Computed values

According to PET-MAD-S 1.6+D3(BJ) (machine-learned potential), F6Mg2Sr [P-31m, #162] has a bulk modulus of 78 GPa. According to r2SCAN, Al3Nb2Pt [R-3m, #166] has a bulk modulus of 181 GPa. According to PET-OMat-S (machine-learned potential), Cu8Pt3 [C2/m, #12] has a bulk modulus of 170 GPa. According to PET-MAD-S 1.6 (machine-learned potential), Cu4GeSi7Sr4 [Cm, #8] has a bulk modulus of 70 GPa. At the PBEsol level, Ni4P2Sr [Cmmm, #65] shows a bulk modulus of 89 GPa. At the PBEsol level, AsPRh2Ti2 [P-4m2, #115] shows a bulk modulus of 181 GPa. At the MACE-MPA-0 (machine-learned potential) level, CrPd6Ru2 [Immm, #71] shows a bulk modulus of 164 GPa. According to rVV10, Nb2S5SeW [Cm, #8] has a bulk modulus of 52 GPa.